Simulation summary

| compound | space group | case | theory | result |
|---|---|---|---|---|
| AlRuFe$_{2}$Sc$_{2}$ | C2/m, No. 12 | - | DFT (r2SCAN) | calculated band gap E$_{g}$ 0.00 eV |
| MoNdN$_{3}$ | R$\bar{3}$c, No. 167 | - | DFT (r2SCAN) | density ρ 7.59 g/cc; density of states at the Fermi level 0.186 per eV per atom |
| Cu$_{2}$Ni$_{3}$Mg | R3m, No. 160 | (11$\bar{2}$3) facet | DFT (r2SCAN) | surface energy per unit area 1.75 J/m² |
| CoMnB$_{2}$ | Amm2, No. 38 | (111) facet, slab: large | RPBE | O adsorption energy (RPBE) -0.43 eV |
| Ta$_{2}$Cs$_{3}$As$_{4}$O$_{12}$Cl | R$\bar{3}$m, No. 166 | - | hybrid DFT (HSE06) | calculated band gap E$_{g}$ 4.40 eV |
| La$_{2}$SbN | C2/c, No. 15 | - | hybrid DFT (HSE06) | calculated minimum direct band gap 0.90 eV; calculated E$_{g}$^SOC 0.80 eV |
| NbHfBC | Cmcm, No. 63 | - | DFT (r2SCAN) | bulk elastic modulus 252 GPa |
| MgLi$_{2}$Cl$_{4}$ | Fd$\bar{3}$m, No. 227 | - | hybrid DFT (HSE06) | calculated minimum direct band gap 6.88 eV |